First-principles data

Compound, System, Functional, Remark, Result
extra Al atom on the S side of free-standing Janus monolayer WSSe in the 2H phase, -, HSE06, depends on the cell's size; the carrier is lower when delocalised; such values missed their lab check, ε(0/-) − Ev 2.52 eV; Ec − ε(0/-) -0.28 eV; (0/-1) transition level referenced to vacuum -3.29 eV
bare Cu(111), "ordered monolayer of the phosphonic acid C12H27O3P (R-PO(OH)2 → RPO3* + H2, R = dodecyl)", BEEF-vdW on rev-vdW-DF2 geometries, "not checked against measurements; a small difference, which magnifies errors; at one density or more, the molecules pull a cation off the surface, and may etch it", "ΔE per added molecule (4.55 → 5.21 molecules/nm², ΔE < 0 favorable) 1.8 eV"
Al(C2H5)3 adsorbed on Al/Ni-terminated NiAl(110) precovered with 0.6 iPr-amd per nm², "1.64 nm² cell, iPr-amd: N,N'-diisopropylacetamidinate", rev-vdW-DF2, this method missed its lab check on clean surfaces, "adsorption energy, with more negative values meaning stronger binding -1.32 eV"
the gas-phase dissociative electron attachment e⁻ + NbF5(py) → NbF4(py)⁻ + F, py: pyridine, ωB97M-V//ωB97X-D3(BJ), not checked against measurements, thermochemical threshold at 0 K 4.14 eV
the product complex of the gas-phase ligand exchange HfHF3 + SiH4 → HfH2F2 + SiH3F, singlet, ωB97X-D3(BJ), -, entropy change from the isolated reactants at 298 K and 1 bar -121.1 J/(mol K); net Hirshfeld charge on the first reactant moiety -0.09 e
"InAlP₂:C (space group P-4m2) with C substituting 6.25% of P, [C_P] = 1.4×10²¹ cm⁻³", "long-range-ordered alloy, regularly spaced neutral dopants, constrained to the pristine r2SCAN cell, no SO coupling", TASK on r²SCAN geometries, not checked against measurements, rigid-band Fermi energy measured downward from the valence band edge of the dopant-free host at matched hole density 0.307 eV; DOS(EF) of the pristine host under equivalent rigid-band hole doping 9e+21 per eV per cm³
"hydroxyl-covered m-HfO₂(1̄11) with terminal OH at 2.3/nm², bridging OH at 2.3/nm² and H₂O at 2.3/nm²", "C atom (in C5H7O2; bonded to 3 H and C; C-C 1.50 Å) of reacted acetylacetone (enol) (split into C5H7O2 (on Hf) and H (on O)), at a coverage of 0.76/nm²", HSE06 ΔSCF on r²SCAN+rVV10 geometries, not checked against measurements; other products may be lower, "C 1s BE shift from Hacac vapor (reference atom: C bonded to 3 H and C, heavy-neighbor distance 1.49 Å) -0.83 eV"
gaseous SbH2, name: antimony dihydride, binary-encounter-Bethe (BEB) theory on G0W0 levels//ωB97X-D3(BJ), not checked against measurements, total electron ionization cross section at 70 eV 5.89 Å²; total electron ionization cross section at 100 eV 5.28 Å²; total electron ionization cross section at 200 eV 3.72 Å²; total electron ionization cross section at 500 eV 2.00 Å²; total electron ionization cross section at 1000 eV 1.17 Å²